| crystal | symmetry | method | photon energy at which the direct absorption coefficient reaches 1 μm⁻¹ [eV] | computed absorption onset energy minus bandgap [eV] | photon energy at which the direct absorption coefficient reaches 10 μm⁻¹ [eV] | α_direct at λ = 589 nm [per μm] | ideal solar cell efficiency for a 0.5 μm thick absorber with direct absorption only [%] |
|---|---|---|---|---|---|---|---|
| ordered Rb0.5K0.5BF4 | R-3m | r2SCAN shifted to the HSE06 gap | 11.03 | 0.72 | 11.51 | 0.00 | 0.0 |
| Ac1 Br6 Cs1 Tl2 | R3 | r2SCAN shifted to the HSE06 gap+SOC | 4.22 | 0.11 | 4.32 | 0.00 | 0.0 |
| NaTiF4 | Pbcn | r2SCAN+U shifted to the HSE06 gap | 4.28 | 0.70 | 4.35 | 0.00 | 0.1 |
| K4 Mg1 O12 W3 | P-1 | r2SCAN shifted to the HSE06 gap | 6.53 | 0.13 | 6.60 | 0.00 | 0.0 |